formula  symmetry  method  enthalpy of formation [eV/atom]
MoSnS4  Cmmm  PET-OMat-S (machine-learned potential)  -0.27
Al$_3$B$_5$N$_8$  Pmm2, orthorhombic  rev-vdW-DF2  -1.00
SnPb$_2$S$_2$Te  Imm2, orthorhombic  PBEsol  -0.41
Sn$_2$PbBaO$_6$  P4/mmm, tetragonal  PBEsol  -1.87